{"compound": "Bi2 Cl9 Cs3", "space_group": "P321, No. 150", "system": "(0001) surface plane, 9.4 Å film", "method": "MS0", "ionization potential [eV]": 6.49}
{"compound": "Bi1 Ga1 O3", "space_group": "Pnma, No. 62", "system": "(001) surface plane, 10.8 Å film", "method": "DFT-LDA", "remark": "doubtful: the cells may differ in a second way, such as a distortion that only some of them made, so their differences needn't come from the stated change", "ionization potential [eV]": 5.01}
{"compound": "Ir1 Li1 Mn1 O6", "space_group": "P312, No. 149", "system": "(11-20) surface plane, 10.0 Å film", "method": "HSE06 hybrid DFT", "ionization potential [eV]": 7.84}
{"compound": "KSrSb", "space_group": "P63/mmc", "system": "(11-20) surface, 11.5 Å film", "method": "WC", "ionization potential [eV]": 2.77}